Computed values

We ran r²SCAN+rVV10 on C2H4 adsorbate on a clean MgO(100) substrate (non-dissociative adsorption, θ = 0.71 nm⁻²) and found that its deformation energy of the surface is 0.02 eV, its deformation energy of the adsorbate is 0.00 eV, its interaction energy of the deformed adsorbate and surface is -0.34 eV, its nonlocal dispersion term of the adsorption energy is -0.15 eV, its zero-point energy change on adsorption is 0.03 eV and its highest harmonic wavenumber of the adsorbate is 3226 cm-1.
We ran DFT (r2SCAN) on an O atom (bonded to 1 In and 2 Ga; 3.22 Å from the defect) at an O vacancy (charge 0; the missing O was bonded to 2 Ga and 1 Zn; nearest metals Ga at 0.9 Å, Ga at 2.0 Å, Zn at 2.2 Å, Zn at 2.9 Å and Ga at 3.2 Å) in amorphous In-Ga-Zn-O (In:Ga:Zn = 2:3:1) (remark: such values missed their lab check; a learned potential made the glass; includes a lasting rearrangement of the glass) and found that its quadrupole coupling C_Q of ¹⁷O is 5.22 MHz and its field-gradient asymmetry η is 0.53.
We ran RPBE//rev-vdW-DF2 on C2H4* → CH2CH* + H* on Al/Cu-terminated θ-CuAl2(101) and found that its activation barrier from the adsorbed reactant is 1.31 eV and its energy of the transition state relative to the gas-phase reactant is 1.40 eV.
We ran rev-vdW-DF2 on a 2-atom Sn cluster on Si(100)-(2×1), with one H on each dimer atom (unreacted with the surface) (remark: the same calculation in r2SCAN+rVV10 missed its lab check; rests on an intact structure that is metastable against reacting with the surface; the flat form isn't level) and found that its energy of the heaped or upright form less the flat-lying form is 0.70 eV.
We ran DFT (r2SCAN) on an O atom (bonded to 2 In and 2 Ga; 3.96 Å from the defect) at interstitial H (charge -1; as a hydroxyl; nearest metals Zn at 2.6 Å, In at 2.9 Å, In at 2.9 Å, Ga at 3.0 Å and In at 3.1 Å) in amorphous In-Ga-Zn-O (In:Ga:Zn = 3:1:1) (remark: such values missed their lab check; a learned potential made the glass; it may ionize in a larger cell; metals trap two of the electrons, and in HSE06 such forms are almost never as stable as charge +1) and found that its quadrupole coupling C_Q of ¹⁷O is 1.62 MHz and its field-gradient asymmetry η is 0.78.
When AlH2(N(CH3)3)* on mixed Al/Ru-terminated RuAl(110) is calculated with optB88-vdW//rev-vdW-DF2 (remark: the same calculation in rev-vdW-DF2 missed its lab check), the formation energy (against Al(s), CH4(g), NH3(g) and H2(g)) is -0.81 eV.
We ran rev-vdW-DF2 on the elementary step CHC(C)NH* → CHC(C)N* + H* at the Co/Si-terminated (110) surface of CoSi2 and found that its N-H distance in the transition state (breaking bond) is 1.49 Å, its magnitude of the transition state's imaginary frequency (rigid slab) is 1111 cm-1, its net Bader charge on the adsorbate in the transition state is -3.10 e and its zero-point correction to the forward barrier is -0.17 eV.
We ran HSE06 on r²SCAN geometries on an In atom (bonded to 6 O; to 5 O without the defect; 2.86 Å from the defect) at an O vacancy holding two H (charge +2; as one H on metal and a hydroxyl; the missing O was bonded to 1 In and 2 Ga; nearest metals Ga at 1.8 Å, Ga at 1.9 Å, In at 2.3 Å, Ga at 3.1 Å and Ga at 3.3 Å) in amorphous In-Ga oxide (In:Ga = 1:5) (remark: such values missed their lab check, which had only other elements; a learned potential made the glass) and found that its quadrupole coupling C_Q of ¹¹⁵In is -195 MHz.
When the La_Zr–Nb_Zr pair in m-zirconia (charge -1, spin 1/2, about C1 symmetry, nucleus: Nb with 7 O at 1.98 to 2.29 Å, part of the defect and with the most spin) is calculated with PBEsol on HSE06 geometries (remark: transition-metal guests' couplings missed their lab check; much of the isotropic part may be the PAW potential's error; the PAW potential put a test molecule's isotropic part far off; the orbital term is left out, and may be large), the isotropic ⁹³Nb hyperfine coupling a is -133 MHz.
When dissociation of adsorbed Al(CH3)F into Al(CH3)* and F* on the Al/Rh-terminated (110) surface of RhAl at an Al(CH3) precoverage of 6.9 nm⁻² (periodic surface cell of 1.01 square nanometres) is calculated with RPBE//rev-vdW-DF2 (remark: this method puts whole depositions too far uphill; the layer rearranges into a higher form than its reference, and a lower one may exist; an adsorbed state may be short-lived; the surface itself rearranges), the reaction energy (each species adsorbed separately) is 0.10 eV.
When Sc on Hf's site next to interstitial Cu in monoclinic HfO2 (space group P21/c) (charge -1, spin 1/2, about C1 symmetry, nucleus: O with 4 Hf at 2.09 to 2.30 Å and 1 Cu at 2.27 Å, 2.27 Å from the atom with the most spin) is calculated with r²SCAN on HSE06 geometries (remark: this charge is never the stable one), the quadrupole coupling eQVzz/h of ¹⁷O is 1.14 MHz and the net spin on the atom (in its Voronoi cell) is 0.076 electrons.
When the reaction Ta-N + NH3 → Ta-NH2 + H-N of one molecule with one Ta-N bond in amorphous Ta3N5 network (FS of the reaction at a single 1.97 Å bond chosen for low ETS, 5 N around the attacked Ta and 3 Ta around the leaving N, its other bonds at 100° and 135° to this one) is calculated with r²SCAN+rVV10 (remark: a learned potential made the glass; other bonds change too; the attacked bond doesn't fully break), the distance from the attacked Ta to the leaving N is 2.14 Å, the distance from the attacked Ta to the molecule's N is 2.21 Å, the distance from the molecule's N to the transferred H is 2.18 Å and the distance from the leaving N to the transferred H is 1.03 Å.